Computed values

formula & case & method & remark & result \\
\hline
OH-terminated amorphous Al2O3 (7.2 OH nm⁻²) & Cl atom (bonded to In; Cl-In 2.45 Å) of intact adsorbed InCl3, coverage = 0.90/nm2 & r2SCAN ΔSCF on r2SCAN+rVV10 geometries & not checked against measurements; one small patch, and a learned potential made the glass; the surface is metastable, as it has a lower form; a bond of the surface opens & Cl 2p3/2 core-level shift (CLS) from the line of Cl bound to In in gas-phase InCl3 -2.62 eV; initial-state part of BE(Cl 2p3/2) − BE(2p3/2 of In-bonded Cl in InCl3 gas) -1.61 eV; final-state effect on the Cl 2p3/2 core-electron binding energy shift from Cl bonded to In in gaseous InCl3 -1.01 eV \\
the gas-phase ion-pair formation e⁻ + BCl2(NH3) → BCl2⁻ + NH3⁺ + e⁻ & - & B2GP-PLYP-D3(BJ)//ωB97X-D3(BJ) & not checked against measurements & thermochemical reaction threshold ΔE(0 K) 9.87 eV \\
underdense amorphous InGaZnO4 of density 5.53 g/cm³ & In atom (bonded to 6 O at 2.08 to 2.55 Å), undefected host, quenched structure no. 8 & LAK on r2SCAN geometries & such values missed their lab check, which had only other elements; a learned potential made the glass & C_Q(¹¹⁵In) -187 MHz \\
a-InGaZnO (In:Ga:Zn = 1:2:1) & Ga atom (bonded to 4 O at 1.80 to 1.85 Å) (the higher in coupling of 2 such), undefected host, quenched structure no. 3 & DFT-r2SCAN & such values missed their lab check; a learned potential made the glass & ⁷¹Ga C_Q -9.9 MHz; asymmetry parameter η of the electric field gradient tensor 0.72 \\
cleavage of the Ir(CO)–NO bond in gas-phase Ir(CO)(NO) & - & B2GP-PLYP-D3(BJ)//ωB97X-D3(BJ) & not checked against measurements & bond dissociation energy at 0 K 3.01 eV \\
a single Ir adatom on Ti(0001) & unreacted with the surface & RPBE & the same calculation in r2SCAN+rVV10 missed its lab check; the slab's magnetism may be an artefact & adatom binding energy E_b, free-atom reference (positive = bound) 7.67 eV \\
monoclinic ZrO2(-111) hydroxylated to 4.5 bridged OH groups/nm² & C atom (in C6H17N2OZr; bonded to 3 H and C; one of 2 alike) of the adsorbed product of the step O-Zr(NEtMe)3* + H2O → O-Zr(NEtMe)2(OH)* + HNEtMe (earlier: Zr(NEtMe)4 binds at O-H and loses NEtMe as HNEtMe), coverage = 0.75/nm2 & PBEsol ΔSCF on r2SCAN+rVV10 geometries & not checked against measurements; the product may have lower forms & core-level C 1s binding-energy shift (relative to C bonded to 3 H and C in gaseous Zr(NEtMe)4) -0.33 eV \\
α-AlF3(01-12) at its fivefold site & reaction Al* + 3 F* + N2H4(g) → Al vacancy + AlF3(N2H4)(g) at a top Al atom (originally bonded to 5 F), 1.92 nm² cell & RPBE//r2SCAN+rVV10 & not checked against measurements & overall reaction energy per atom removed 1.78 eV \\